First-principles data

LiInSnSe4 in I-4 | r²SCAN+rVV10 | magnitude of C$_Q$(In) 3.09 MHz | position of the highest-frequency peak in the indium NQR spectrum 0.515 MHz | electric field gradient V$_{zz}$ at Sn 1.78 ×10²¹ V/m² | asymmetry parameter of the electric field gradient at Sn 0.00 | electric field gradient V$_{zz}$ at Se -30.8 ×10²¹ V/m² | asymmetry parameter of the electric field gradient at Se 0.75
NaLi$_2$YBi$_2$ in P$\bar{3}$m1, trigonal | r²SCAN | m$_e$* (∥ ab) 0.40 m₀ | effective mass of electrons along the crystallographic c axis 1.3 m₀
TlCrO4F in C2/m | r²SCAN | electron DOS effective mass 3.2 m₀ | conduction band effective density of states N$_c$ at 300 K 1.4e+20 cm⁻³ | energy distance from the lowest conduction band to the next 0.89 eV | hole effective mass 5.4 m₀ | density of states effective mass of holes 8.0 m₀ | 300 K effective density of valence-band states N$_V$ 5.7e+20 cm⁻³
Sc5HfPd6 in Immm | r²SCAN | spectral reflectance R(λ) at 450 nm 20 % | spectral reflectance R(λ) at 550 nm 39 % | spectral reflectance R(λ) at 633 nm 58 % | spectral reflectance R(λ) at 650 nm 61 %
Sc$_3$Al$_2$B$_2$ in Cmmm, orthorhombic | r²SCAN | number of electrons in occupied 3d states per Sc atom 1.9 | occupied Sc 3d band center relative to the Fermi level -1.97 eV | number of electrons in occupied 3p states per Al atom 2.3 | occupied Al 3p band center relative to the Fermi level -2.58 eV | number of electrons in occupied 2p states per B atom 2.6 | occupied B 2p band center relative to the Fermi level -3.37 eV
Bi$_4$GeS$_7$ in P$\bar{3}$m1, trigonal | r²SCAN with spin–orbit coupling | valence-band spin splitting 0.00 meV | spin-splitting parameter α of the valence band 0.00 eV Å | SOC-induced conduction-band spin splitting 0.00 meV | conduction-band spin-splitting constant α 0.00 eV Å
La$_5$Ag$_3$ in P6$_3$/mcm, hexagonal | r²SCAN | interband ε$_2$ at 3 eV 6.3 | interband ε$_2$ at 5 eV 3.2
PbYb2S4 in Pnma | r²SCAN+rVV10 | absolute value of the spin moment μ$_S$ at the Yb site (SOC included) 0.31 Bohr magnetons | total spin magnetization with SOC 0.63 μB per formula unit